Calculated properties

DFT-PBEsol gives orthorhombic HfSc₂MgO₆ (Imm2) a heat of formation of -3.31 eV per atom.
DFT-PBE gives monoclinic TlAgB₄C₄ (P2/m) an average of the 2 shortest interatomic distances from the Tl site of 2.684 Å.
DFT-PBEsol gives rhombohedral AlFeBi₂O₆ (R3) (remark: not the ground state) a lattice constant a of 5.474 Å, a unit-cell edge length c of 13.56 Å, a theoretical density of 8.451 g/cm^3, a mean NN distance of 1.996 Å, a min. O–1NN distance of 1.884 Å and a longest O–neighbour distance in the first coordination sphere of 1.973 Å.
PBE+U predicts that tetragonal Al₈GaRu₃Eu₃ (P4/mmm) has a V/N of 18.9 Å³ per atom.